DFT results

V6IrGe in Pm-3, Al on the Ge site, 1 of 4 replaced | optB88-vdW (remark: doubtful: it includes the strain energy of another functional's geometry) | substitution energy: 0.28 eV
CaLaCo4Ge4 in P4/mmm, Sr on the La site, 1 of 4 replaced | PET-OMat-S (machine-learned potential) | substitution energy: 0.83 eV
HfZrS3Te in P2/m, neutral S antisite on the Te site, 24-atom host supercell, chemical potentials taken from the elemental phases | PET-OMat-S+D3(BJ) (machine-learned potential) | formation energy: -1.38 eV
AgCu6 in Immm, (110) surface plane, 4.2 Å thick film | DFT-PBEsol | surface energy: 1.48 J/m2
Ta2MoGe2Si4 in C2, neutral Si vacancy (next to 3 Mo, 5 Si and 2 Ta), 27-atom cell, from the pure elements | r2SCAN-L (remark: doubtful: it includes the strain energy of another functional's geometry) | formation energy: 1.31 eV
Hf4SiN2 in Cmcm | DFT-r2SCAN | density of states within about 0.4 eV of the Fermi level: 0.347 states/eV per atom
rutile GeO2, Ta on the Ge site, 1 of 8 replaced | DFT (LDA) (remark: doubtful: it includes the strain energy of another functional's geometry) | substitution energy: -2.85 eV
MgSc2Pd3 in P4/mmm, (101) surface, 9.3 Å film | DFT-r2SCAN | density of states within about 0.2 eV of the Fermi level: 0.521 states/eV per atom
Mn2Fe3Al4 in P-3m1, (10-10) surface plane, 7.1 Å thick film | DFT-r2SCAN | work function: 4.06 eV
Ti4Ni2O in Fd-3m, Hf substituting for Ti (16-fold site), 1 in 16 | DFT-PBEsol (remark: doubtful: the cells may be in different spin or electronic states, so their differences needn't come from the stated change) | spin polarisation near the Fermi level: 0.51 % | net spin moment of the cell: 0.813 μB | largest spin moment on one atom: 0.181 μB
PtTeSe4, neutral Pt antisite on the Se site (next to 2 Pt and 1 Te) in a sheet, 36 atoms/cell | SG4 (remark: doubtful) | ionization potential: 4.90 eV
Mn2Sn3O8 in C2/m, (110) surface plane, 10.5 Å thick film | DFT-r2SCAN | surface energy: 1.15 J/m2
Ca3LaAl8 in R3m, neutral vacant Al site (site 2 of 4), 48-atom host supercell, chemical potentials taken from the elemental phases | DFT-PBEsol | formation energy: 1.51 eV
Zn2ZrTi2SnO10 in Cm | rigid-ion Morse (force field) | volume: 12.4 Å³/atom
Sr6IrRh in Amm2, neutral C interstitial, 24 atoms/cell | DFT-PBEsol | density of states within about 0.4 eV of the Fermi level: 0.668 states/eV per atom
CaLa2RhO6 in R-3 | DFT-PBEsol | density of states within about 0.4 eV of the Fermi level: 0.469 states/eV per atom | spin polarisation near the Fermi level: -44.58 % | largest spin moment on one atom: 0.539 μB
PtPdTe2Se2 in Pc, (010) surface plane, 13.0 Å thick film | HISS+SOC | theoretical band gap: 0.00 eV
NbCo2 in Fd-3m, Fe substituting for Nb, 1 in 8 | DFT-HSE06 (remark: doubtful: it includes the strain energy of another functional's geometry) | substitution energy: -9.81 eV
PdCuIn4 in I422 | EV93 (remark: doubtful) | density of states within about 0.2 eV of the Fermi level: 0.382 states/eV per atom
TbZrSb in I4/mmm | SevenNet-0 (machine-learned potential) | volume: 25.7 Å³/atom
Hg2NiTeO6 in R-3 | BEEF-vdW (remark: not the ground state) | largest spin moment on one atom: 1.589 μB
Nb4VMn5 in P4/mmm | WC | density of states within about 0.2 eV of the Fermi level: 0.368 states/eV per atom
Y2Co2Zn in Immm, (100) surface plane, 8.1 Å thick film | DFT-PBEsol | work function: 3.46 eV
BaInGaO4 in Imma | DFT-r2SCAN | mean distance from Ga to its 6 nearest neighbours: 2.064 Å